Formula  Space group  Functional  Remark  Result
Ba₂Ca₂Sb₂O  I4/mmm  HSE06 with spin–orbit coupling  -  undoped carriers of each sign (600 K) 1.4e+16 per cm³; undoped carriers of each sign (900 K) 2.9e+17 per cm³
chalcopyrite MgSnAs2  I-42d  r²SCAN with spin–orbit coupling  The undoped crystal's own electrons and holes change the coefficient by 10 μV/K or more up to 10¹⁸ per cm³ at 900 K, and the second set's often at heavier doping and lower temperature too. Those values hang on the gap, and on giving electrons and holes the same relaxation time. r2SCAN usually makes a gap too narrow. HSE06 gives these bands a gap of 1.25 eV  undoped carriers of each sign (600 K) 9.2e+14 per cm³; undoped carriers of each sign (900 K) 5e+16 per cm³
AsSeI  P2₁/c  r²SCAN with spin–orbit coupling  -  undoped carriers of each sign (900 K) 2.3e+16 per cm³
AuGaO₂  R-3m  r²SCAN with spin–orbit coupling  The undoped crystal's own electrons and holes change the coefficient by 10 μV/K or more up to 10¹⁸ per cm³ at 300 K, up to 10²⁰ at 600 K and up to 10²⁰ at 900 K, and the second set's often at heavier doping and lower temperature too. Those values hang on the gap, and on giving electrons and holes the same relaxation time. r2SCAN usually makes a gap too narrow. HSE06 gives these bands a gap of 0.94 eV  undoped carriers of each sign (300 K) 5.8e+17 per cm³; undoped carriers of each sign (600 K) 1e+19 per cm³; undoped carriers of each sign (900 K) 3.7e+19 per cm³
DyCuSn  P63mc  r²SCAN with spin–orbit coupling  The undoped crystal's own electrons and holes change the coefficient by 10 μV/K or more up to 10²⁰ per cm³ at 300 K, up to 10²⁰ at 600 K and up to 10²¹ at 900 K, and the second set's often at heavier doping and lower temperature too. Those values, of which some even have their sign reversed, hang on the overlap, and on giving electrons and holes the same relaxation time. r2SCAN can close a real gap. In the DFT code and without spin-orbit coupling, HSE06 gives these bands no gap  undoped carriers of each sign (300 K) 4.3e+20 per cm³; undoped carriers of each sign (600 K) 4.6e+20 per cm³; undoped carriers of each sign (900 K) 5.1e+20 per cm³
orthorhombic BaSi₂  Pnma  HSE06 with spin–orbit coupling  -  undoped carriers of each sign (600 K) 4.8e+14 per cm³; undoped carriers of each sign (900 K) 7.6e+16 per cm³
ordered Mg₀.₂Hg₀.₈S  I-4m2  HSE06 with spin–orbit coupling  -  undoped carriers of each sign (600 K) 2.3e+15 per cm³; undoped carriers of each sign (900 K) 9.7e+16 per cm³
AgCuZnSiTe₄  I-4  HSE06 with spin–orbit coupling  -  undoped carriers of each sign (600 K) 9.2e+15 per cm³; undoped carriers of each sign (900 K) 2.8e+17 per cm³